Within r2SCAN+U, LiCrGeO4 (space group Imma) is found to have a mass density of 4.68 g/cm^3 and an energy relative to the most stable decomposition products of -35 meV/atom. When LiCrGeO4 (spinel, Fd-3m) is measured, the density is 4.72 g/cm³ (X-ray density). Cu$_7$Hg$_2$Ga$_7$Cl$_{32}$ (space group P1) was studied in r²SCAN, where its mass density equals 3.21 g/cm^3, its energy relative to the most stable decomposition products equals 31 meV/atom and its E$_{coh}$ equals 2.89 eV atom⁻¹. thallium magnesium chloride (space group R$\bar{3}$) was studied in r2SCAN+rVV10, where its mass density equals 4.10 g/cm^3, its energy relative to the most stable decomposition products equals 58 meV/atom and its E$_{coh}$ equals 3.41 eV atom⁻¹. LuZr2Te6 (space group P-31m) was studied in GGA-PBE, where its mass density equals 6.34 g/cm^3, its energy relative to the most stable decomposition products equals 42 meV/atom, its E$_{coh}$ equals 4.38 eV atom⁻¹ and its density of states at the Fermi level equals 0.29 per eV per atom. KTi₂As₂H (space group P4/mmm, No. 123) was studied in r2SCAN+rVV10, where its mass density equals 4.04 g/cm^3, its E$_{coh}$ equals 3.96 eV atom⁻¹ and its density of states at the Fermi level equals 0.524 per eV per atom. Within r²SCAN, Lu$_2$Cu$_7$ (space group C2/m) is found to have a mass density of 10.14 g/cm^3, an E$_{coh}$ of 4.21 eV atom⁻¹ and a density of states at the Fermi level of 0.506 per eV per atom. Pb$_6$BeI$_{14}$ (space group R3) was studied in r2SCAN+rVV10, where its mass density equals 5.65 g/cm^3, its energy relative to the most stable decomposition products equals 39 meV/atom and its E$_{coh}$ equals 2.70 eV atom⁻¹. Within GGA-PBE, TiCd (space group P4/nmm) is found to have a mass density of 6.94 g/cm^3, an energy relative to the most stable decomposition products of -6 meV/atom, an E$_{coh}$ of 3.08 eV atom⁻¹ and a density of states at the Fermi level of 0.65 per eV per atom. Within r²SCAN, GdY$_2$Zn$_3$ (space group P4/mmm) is found to have a mass density of 6.45 g/cm^3, an energy relative to the most stable decomposition products of 1 meV/atom, an E$_{coh}$ of 3.15 eV atom⁻¹ and a density of states at the Fermi level of 0.78 per eV per atom. Tb6Ni2Pb (space group Immm) was studied in r²SCAN, where its mass density equals 9.10 g/cm^3, its energy relative to the most stable decomposition products equals 39 meV/atom and its density of states at the Fermi level equals 0.85 per eV per atom. BaMo$_3$B$_3$ (space group Pm$\bar{3}$n) was studied in r²SCAN, where its mass density equals 6.65 g/cm^3, its energy relative to the most stable decomposition products equals 804 meV/atom, its E$_{coh}$ equals 5.00 eV atom⁻¹ and its density of states at the Fermi level equals 0.85 per eV per atom. Within r2SCAN+D4, Sc2SeS2 (space group C2/m) is found to have a mass density of 3.52 g/cm^3 and an energy relative to the most stable decomposition products of 4 meV/atom. ZrVSe (space group I4/mmm) was studied in r2SCAN+rVV10, where its mass density equals 7.43 g/cm^3, its E$_{coh}$ equals 5.34 eV atom⁻¹ and its density of states at the Fermi level equals 0.621 per eV per atom. EuAlF5 (space group C2/m) was studied in r²SCAN, where its mass density equals 5.38 g/cm^3, its energy relative to the most stable decomposition products equals 49 meV/atom and its E$_{coh}$ equals 5.38 eV atom⁻¹. La$_2$NiC$_2$ (space group I4/mmm) was studied in r²SCAN, where its mass density equals 6.35 g/cm^3, its energy relative to the most stable decomposition products equals 169 meV/atom, its E$_{coh}$ equals 5.68 eV atom⁻¹ and its density of states at the Fermi level equals 0.11 per eV per atom. KAs$_4$O$_6$I (space group P6/mmm) was studied in r2SCAN+rVV10, where its mass density equals 4.29 g/cm^3, its energy relative to the most stable decomposition products equals -38 meV/atom and its E$_{coh}$ equals 4.05 eV atom⁻¹. Within r²SCAN, L12 titanium trialuminide is found to have a mass density of 3.45 g/cm^3, an energy relative to the most stable decomposition products of 33 meV/atom, an E$_{coh}$ of 4.27 eV atom⁻¹ and a density of states at the Fermi level of 0.55 per eV per atom. When TiAl3 (I4/mmm) is measured, the density is 3.4 g/cm³. Within r2SCAN+rVV10, monazite-type lanthanum arsenate is found to have a mass density of 5.60 g/cm^3, an energy relative to the most stable decomposition products of -204 meV/atom and an E$_{coh}$ of 5.78 eV atom⁻¹. schafarzikite-type zinc antimonite was studied in r2SCAN+rVV10, where its mass density equals 5.82 g/cm^3, its energy relative to the most stable decomposition products equals -10 meV/atom and its E$_{coh}$ equals 4.19 eV atom⁻¹. Within r²SCAN, Li2TeO4 (space group P-1) is found to have a mass density of 4.51 g/cm^3 and an E$_{coh}$ of 4.07 eV atom⁻¹. In the lab, Li2TeO4 (tetragonal, distorted inverse spinel, P4122) shows a density of 4.48 g/cm³ (measured density). Within r2SCAN+D4, zirconium nitride chloride (space group P4/nmm) is found to have a mass density of 3.34 g/cm^3 and an energy relative to the most stable decomposition products of 172 meV/atom. half-Heusler HfPdSn was studied in r2SCAN+rVV10, where its mass density equals 10.71 g/cm^3, its energy relative to the most stable decomposition products equals -148 meV/atom and its E$_{coh}$ equals 5.65 eV atom⁻¹. BaSi2 (space group P6/mmm) was studied in r2SCAN+rVV10, where its mass density equals 4.32 g/cm^3, its energy relative to the most stable decomposition products equals 43 meV/atom, its E$_{coh}$ equals 4.38 eV atom⁻¹ and its density of states at the Fermi level equals 0.59 per eV per atom. In experiments on BaSi2 (orthorhombic BaSi2 type, Pnma), the density is 3.68 g/cm³. MnBrF (space group Pmmn) was studied in r2SCAN+rVV10, where its mass density equals 4.16 g/cm^3, its energy relative to the most stable decomposition products equals 62 meV/atom and its E$_{coh}$ equals 3.95 eV atom⁻¹. EuHfN$_2$ (space group R$\bar{3}$m) was studied in r²SCAN, where its mass density equals 10.91 g/cm^3, its energy relative to the most stable decomposition products equals -64 meV/atom, its E$_{coh}$ equals 6.29 eV atom⁻¹ and its density of states at the Fermi level equals 0.56 per eV per atom. Within r2SCAN+D4, CdI (space group C2/m) is found to have a mass density of 5.08 g/cm^3 and an energy relative to the most stable decomposition products of 55 meV/atom. NaTlO$_2$ (space group R$\bar{3}$m) was studied in r²SCAN, where its mass density equals 8.02 g/cm^3, its energy relative to the most stable decomposition products equals -151 meV/atom and its E$_{coh}$ equals 3.42 eV atom⁻¹. Li$_4$Be$_2$CO$_2$ (space group R$\bar{3}$m) was studied in r²SCAN, where its mass density equals 2.29 g/cm^3 and its E$_{coh}$ equals 4.29 eV atom⁻¹. Within r2SCAN+rVV10, 2H-LiNbS$_2$ (space group P6$_3$/mmc) is found to have a mass density of 4.33 g/cm^3, an energy relative to the most stable decomposition products of 34 meV/atom and an E$_{coh}$ of 5.13 eV atom⁻¹. Within r2SCAN+rVV10, Ge$_5$O$_6$F$_8$ (space group C2/m) is found to have a mass density of 5.24 g/cm^3, an energy relative to the most stable decomposition products of 22 meV/atom and an E$_{coh}$ of 4.57 eV atom⁻¹. dolomite-type barium titanium borate (space group R$\bar{3}$) was studied in r2SCAN+rVV10, where its mass density equals 4.24 g/cm^3, its energy relative to the most stable decomposition products equals 7 meV/atom and its E$_{coh}$ equals 6.78 eV atom⁻¹. Within GGA-PBE, thorium monoantimonide (space group Fm$\bar{3}$m) is found to have a mass density of 9.09 g/cm^3, an E$_{coh}$ of 5.40 eV atom⁻¹ and a density of states at the Fermi level of 0.81 per eV per atom.